Simulation summary

Crystal & Space group & Theory & Strongest infrared line [cm-1] & Strongest infrared line's intensity [km/mol] & Total infrared intensity [km/mol] & Highest polar longitudinal frequency [cm-1] \\
\hline
SrIn(BF4)F2 & P1 & r²SCAN+rVV10 and r²SCAN & 1114 & 723 & 3222 & 1162 \\
AgCrS2 & R3m & r²SCAN and PBEsol+U & 316 & 700 & 1004 & 390 \\
CdI2-type titanium dichloride & P-3m1 & r²SCAN+U+rVV10 and HSE06 & 273 & 298 & 356 & 322 \\
SrBi4S7 & Cm & r²SCAN+rVV10 and r²SCAN & 164 & 1996 & 9301 & 297 \\
Ag3AuS2 & R32 & DFT-r2SCAN & 341 & 192 & 535 & 353 \\
double perovskite Ba2YSbO6 & - & DFT-r2SCAN & 615 & 3102 & 8383 & 715 \\
molybdenum diselenide & P-6m2 & r²SCAN+rVV10 and r²SCAN & 288 & 84.2 & 87.5 & 355 \\
Mg4Sb2O & I4/mmm & DFT-r2SCAN & 348 & 1721 & 5930 & 429 \\
thallium metaphosphate & P21/c & DFT-r2SCAN & 1235 & 791 & 3314 & 1296 \\
WMo3Se8 & P-6m2 & r²SCAN+rVV10 and r²SCAN & 287 & 256 & 316 & 355 \\
Ba3Cu2Sc2O5S2 & I4/mmm & DFT-r2SCAN & 301 & 4095 & 11398 & 770 \\
cubic sodium chlorate & - & DFT-r2SCAN & 970 & 839 & 1577 & 1036 \\